First-principles data

Li$_7$Co (Fm$\bar{3}$m) was studied in HSE12 (remark: not the ground state), where its density of states within about 0.2 eV of the Fermi energy equals 0.355 states/eV per atom, its spin polarization ratio near the Fermi energy equals 0.59 % and its highest spin moment of any atom equals 2.072 μ_B.
CoNiZrHf (F$\bar{4}$3m) was studied in r2SCAN+rVV10 (remark: doubtful: a missing or small moment may come from starting with too little spin, or none), where its density of states within about 0.2 eV of the Fermi energy equals 0.944 states/eV per atom and its mean magnitude of the group velocity on the Fermi surface equals 3.704 10⁵ m/s.
HfRh4Ag2Si (P4/mmm) was studied in r2SCAN+SOC, where its density of states within about 0.2 eV of the Fermi energy equals 0.527 states/eV per atom.
FeLaMg$_2$Ba (P4/mmm) (biaxial ε$_∥$ = +1%, (001) plane) was studied in DFT-HSE06, where its density of states within about 0.2 eV of the Fermi energy equals 0.486 states/eV per atom.
EuIr2Sb2 (I4/mmm, no. 139) was studied in DFT-PBEsol, where its density of states within about 0.2 eV of the Fermi energy equals 0.666 states/eV per atom, its spin polarization ratio near the Fermi energy equals 31.39 % and its highest spin moment of any atom equals 6.590 μ_B.
NiSe$_2$ (P$\bar{3}$m1) was studied in rev-vdW-DF2, where its density of states within about 0.2 eV of the Fermi energy equals 0.487 states/eV per atom and its mean magnitude of the group velocity on the Fermi surface equals 5.150 10⁵ m/s.
Within DFT-PBEsol, CdCrO$_2$ (R$\bar{3}$m) is found to have a density of states within about 0.2 eV of the Fermi energy of 0.505 states/eV per atom, a mean magnitude of the group velocity on the Fermi surface of 2.679 10⁵ m/s, a spin polarization ratio near the Fermi energy of 77.28 % and a highest spin moment of any atom of 2.453 μ_B.
Ni3In (Pm-3m) (+1.5% shear strain between [001] and [110]) was studied in DFT (LDA), where its density of states within about 0.2 eV of the Fermi energy equals 1.399 states/eV per atom, its mean magnitude of the group velocity on the Fermi surface equals 1.967 10⁵ m/s, its highest spin moment of any atom equals 0.000 μ_B, its spin polarization ratio near the Fermi energy equals -29.74 %, its E$_{strained}$ − E$_{unstrained}$ equals 0.958 meV per atom and its stress in shear equals 1.660 GPa.
Within WC, Cu5S4Te (I-4) is found to have a density of states within about 0.2 eV of the Fermi energy of 0.780 states/eV per atom.
Within SCAN, Al$_3$Cu$_3$MoNb (Pmm2) (+2.4% uniaxial strain parallel to [001]) is found to have a density of states within about 0.2 eV of the Fermi energy of 0.551 states/eV per atom.
Within DFT-r2SCAN, CuCo$_2$Hf$_4$ (R$\bar{3}$m) (+2.4% [0001] uniaxial strain, lateral dimensions fixed) is found to have a density of states within about 0.2 eV of the Fermi energy of 0.880 states/eV per atom, an E$_{strained}$ − E$_{unstrained}$ of 5.258 meV per atom and an axial stress under uniaxial loading (tensile positive) of 4.039 GPa.
Pd$_2$Ir (I4/mmm) (lattice fixed to that of CoPd$_2$) was studied in DFT-r2SCAN, where its density of states within about 0.2 eV of the Fermi energy equals 1.508 states/eV per atom, its mean magnitude of the group velocity on the Fermi surface equals 3.698 10⁵ m/s, its VRH shear modulus G equals 117.3 GPa, its polycrystalline Young's modulus (Hill) equals 314.5 GPa, its elastic stiffness constant C$_{11}$ equals 490.1 GPa and its elastic stiffness constant C$_{12}$ equals 226.1 GPa.